DFT results

When PdTaNbSe6 in Cm is calculated with rVV10, the mean atomic volume is 23.0 Å³/atom.
We ran DFT-LDA on PtCuAl4 in P4/mmm and found that its DOS within ~0.2 eV of EF is 0.343 states/eV per atom.